Simulation summary

1. amorphous InGaZnO4, In atom (bonded to 5 O; 3.40 Å from the defect) at interstitial H (charge -1; as H on metal; nearest metals Zn at 1.8 Å, In at 2.0 Å, Ga at 2.8 Å, Ga at 3.1 Å and In at 3.2 Å): HSE06 on r2SCAN geometries (remark: such values missed their lab check, which had only other elements; a learned potential made the glass; usually not the lowest form at this charge) quadrupole coupling C_Q of ¹¹⁵In 210 MHz